Computed values

We ran PBEsol on r2SCAN geometries on In substituting for Ni in amorphous Ni60Nb40 (mean across local environments, one per site) (remark: the same calculation in r2SCAN missed its lab check; a learned potential made the glass; only 1 site gave a value; sites were chosen for an easy hop of the host's atom) and found that its difference in vacancy-mediated diffusion activation energy from Ni self-diffusion, taken as barrier difference less vacancy binding energy is -0.36 eV.